{"formula": "barium hafnium sulfide", "sg": "#167", "xc": "WC", "remark": "doubtful: it includes the strain energy of another functional's geometry", "formation enthalpy [eV atom⁻¹]": -1.9}